DFT results

r2SCAN run on cubic indium arsenide InAs (F-43m), intrinsic stacking fault (ISF) on (111), in a short supercell (remark: this method missed its lab check on alloys) finished: fault energy = 28.4 mJ/m²
r2SCAN run on hexagonal aluminum nitride AlN (P63mc), (0001) I3 (T2) stacking fault (remark: not checked against measurements) finished: fault energy = 210 mJ/m², fault energy before relaxation = 223 mJ/m²
LDA on r2SCAN geometries run on cubic Rh (Fm-3m), intrinsic stacking fault (ISF) on (111), under 3% tensile strain along the plane's normal, counting the work against that constant stress (remark: not checked against measurements) finished: fault energy = 221 mJ/m²
LDA on r2SCAN geometries run on cubic gallium antimonide GaSb (F-43m), (111) coherent twin boundary, a rotation twin, with 10×10²⁰ free holes per cm³ (remark: not checked against measurements) finished: fault energy = 21.4 mJ/m²